formula	symmetry	system	method	remark	result
(100)-oriented VBaAs<sub>2</sub>O<sub>8</sub> surface	C2/m, No. 12	slab thickness = 12.3 Å	PBEsol	-	work function φ 6.46 eV
(110)-oriented IrTi<sub>3</sub> surface	Fm-3m, No. 225	slab thickness = 4.4 Å	rMS-RPBEl	-	near-Fermi-level density of states (DOS, window half-width ≈ 0.2 eV) 1.738 states/eV per atom
Ru<sub>5</sub>Mo<sub>2</sub>W	Fmm2, No. 42	neutral Ru antisite on the Mo site, periodic cell with 32 atoms	r2SCAN	-	near-Fermi-level density of states (DOS, window half-width ≈ 0.4 eV) 0.789 states/eV per atom
Cs2BeO2	C2/m	(010) surface, 8.8 Å film	SG4	-	ionisation energy 2.80 eV
CuCoGaO4	Imma	Mn substituting for Co, 1 in 4	LDA	not the ground state	near-Fermi-level density of states (DOS, window half-width ≈ 0.4 eV) 0.627 states/eV per atom; spin polarization near E<sub>F</sub> -4.39 %; net μ<sub>spin</sub> per cell 11.75 Bohr magnetons; largest atomic spin magnetic moment 3.775 Bohr magnetons
Mg4IrPdIn2	P-6m2	neutral Ir vacancy, 32-atom cell	r2SCAN+SOC	-	near-Fermi-level density of states (DOS, window half-width ≈ 0.4 eV) 0.399 states/eV per atom
c-zirconium(IV) nitride	I-43d, No. 220	Rh at the Zr position, x_Rh = 16.7%	mBJ	-	net μ<sub>spin</sub> per cell 1 Bohr magnetons; largest atomic spin magnetic moment 0.490 Bohr magnetons
PdAu12Ag3	P4/mmm	neutral Pd interstitial, 32-atom cell, from the pure elements	PBEsol	-	E<sub>form</sub> 3.89 eV
Ti4CSb2	I4/mmm	(001) surface, 14.0 Å film	r2SCAN	-	surface formation energy 0.70 J/m^2
(100)-oriented Zn<sub>2</sub>Pt<sub>2</sub>Ba surface	I4/mmm, No. 139	slab thickness = 8.6 Å	PBEsol	-	surface formation energy 1.02 J/m^2
CuAl2-type NiTa<sub>2</sub>	-	Li at the Ni position, x_Li = 25%	HSE12s	-	near-Fermi-level density of states (DOS, window half-width ≈ 0.4 eV) 0.762 states/eV per atom
KNaBi2Ti4O12	Amm2	Ge substituting for Bi (site 2 of 2), 1 in 4	r2SCAN	doubtful: two programs disagree under PBEsol	c-axis lattice parameter 8.680 Å
(0001)-oriented Sn<sub>4</sub>Cu<sub>2</sub>Ni surface	R-3m, No. 166	slab thickness = 8.8 Å	LDA	-	work function φ 4.09 eV
YLaSb	P4/nmm, No. 129	-	r2SCAN	-	near-Fermi-level density of states (DOS, window half-width ≈ 0.4 eV) 0.907 states/eV per atom; isotropic shear modulus μ (Hill approximation) 35.38 GPa; E<sub>Hill</sub> 88.64 GPa; C<sub>11</sub> 96.74 GPa; C<sub>12</sub> 49.30 GPa; C<sub>13</sub> 29.45 GPa
AuPt<sub>3</sub>Ca<sub>2</sub>Ge<sub>4</sub>	P-4m2, No. 115	neutral B in an interstitial position, periodic cell with 30 atoms	PBEsol	-	near-Fermi-level density of states (DOS, window half-width ≈ 0.4 eV) 0.422 states/eV per atom
Al<sub>6</sub>SO<sub>2</sub>Se<sub>6</sub>	Imm2, No. 44	-	MACE-MPA-0 (machine-learned potential)	-	cell volume per atom 24.1 Å³ per atom